{"compound": "a-Al2O3 with a Cu3Os overlayer", "method": "r²SCAN", "remark": "a learned potential made the glass", "vacuum work function of the separated metal slab [eV]": 4.201, "W_sep (unrelaxed) [J m⁻²]": 1.224}
{"compound": "MnP-type NiSi (210) covered by Ir (111)", "method": "r²SCAN+rVV10", "remark": "this method failed its lab check", "interfacial cleavage energy [J m⁻²]": 4.04, "work of adhesion (lesser of the work of separation and twice the metal surface energy) [J m⁻²]": 4.04, "Young–Dupré contact angle [degrees]": 67}
{"compound": "PtPb4 on top of Cd2SeTe (110)", "method": "r²SCAN", "areal energy density of the interface [J m⁻²]": 0.39}
{"compound": "crystalline Tc3Nb on amorphous HfSiO4", "method": "r²SCAN", "remark": "a learned potential made the glass", "vacuum work function of the separated metal slab [eV]": 4.419, "W_sep (unrelaxed) [J m⁻²]": 1.994}
{"compound": "orthorhombic FeP2 (001) covered by trigonal Ag2F (10-10)", "method": "r²SCAN+rVV10 with HSE06 band edges", "remark": "this method failed a lab check: a barrier's change between two metals on one substrate", "n-type Schottky barrier height [eV]": 0.57, "p-type Schottky barrier height [eV]": 1.05}
{"compound": "orthorhombic BaPbO3 (121) covered by hexagonal NbN (10-10)", "method": "r²SCAN+rVV10 with HSE06 band edges", "remark": "this method failed a lab check: a barrier's change between two metals on one substrate", "n-type Schottky barrier height [eV]": -1.30, "p-type Schottky barrier height [eV]": 1.82}
{"compound": "a-ZrO2 with a largely disordered IrZr overlayer, interfacial oxygen 7 nm⁻²", "method": "r²SCAN with HSE06 band edges", "remark": "a learned potential made the glass; doubtful", "p-type Schottky barrier height [eV]": 3.939}
{"compound": "Nb4N5 on top of GaN (000-1)", "method": "r²SCAN", "areal energy density of the interface [J m⁻²]": 0.96}